Calculated properties

We ran SevenNet-l3i5 (machine-learned potential) on Cu2SnGeO6 (space group R3) and found that its formation energy from the elements is -1.08 eV atom⁻¹.

We ran r2SCAN meta-GGA on ordered In0.5Ga0.5Te (space group I222) (under an applied pressure of 2 GPa) and found that its a is 6.894 Å, its b is 8.152 Å, its unit cell dimension c is 8.219 Å, its mass density is 6.323 g/cm³, its nearest-neighbor distance averaged over all atoms is 2.856 Å and its minimum first-shell coordination distance d_min of Ga is 2.649 Å.

When MgCu2HfTe4 (space group I-4) is calculated with GGA-PBE, the mass density is 5.724 g/cm³, the nearest-neighbor distance averaged over all atoms is 2.664 Å, the a is 6.251 Å, the unit cell dimension c is 12.48 Å and the ⟨d_NN⟩ (Hf site, 4-fold coordination) is 2.761 Å.

When NiZnGe2 (space group P-3m1) is calculated with PET-OMat-S (machine-learned potential), the atomic volume is 16.3 Å3/atom.

We ran rVV10 on ordered W0.25Mo0.75Se2 (space group P-6m2) and found that its mass density is 7.153 g/cm³, its nearest-neighbor distance averaged over all atoms is 2.570 Å, its a is 3.355 Å, its unit cell dimension c is 26.27 Å and its ⟨d_NN⟩ (Se site, 3-fold coordination) is 2.570 Å.

We ran r2SCAN meta-GGA on a sheet of WS2 and found that its mean 2D Young's modulus is 148.2 N/m.

When AuLiGa2 (space group Fm-3m) is calculated with MS2 (remark: doubtful: it includes the strain energy of another functional's geometry), the formation energy from the elements is -0.34 eV atom⁻¹.

We ran PET-OMat-S (machine-learned potential) on SrSnO3 (space group Imma) and found that its lowest optical-branch frequency at the BZ center (negative for an imaginary mode) is 68.12 cm⁻¹.

We ran GGA-PBE on ScYAl2O6 (space group P-3m1) (under an applied pressure of 2.5 GPa) and found that its relative volume variation is -1.340 %.

When a sheet of MgPbO2 (-1.5% biaxial strain in its plane) is calculated with rSCAN (remark: doubtful), the electron affinity (EA) is 1.28 eV.

We ran Stillinger-Weber (force field) on CdZnTe2 (space group P3m1) and found that its stiffness matrix element C44 is 16.62 GPa.

When ordered Ge0.5Si0.5S2 (space group I-4) is calculated with GGA-PBEsol, the average electron effective mass is 0.78 m0.